Compound	Symmetry	Functional	Result
orthorhombic iron cobalt boride FeCoB	Fmmm	time-dependent r²SCAN	position of the main maximum of −Im(1/ε) in TD-DFT 25.2 eV
rhombohedral scandium beryllium arsenide ScBe3As3	R-3	r²SCAN+rVV10	density 4.29 g/cm^3; decomposition energy (negative if stable) -16 meV per atom; E_coh 4.19 eV atom⁻¹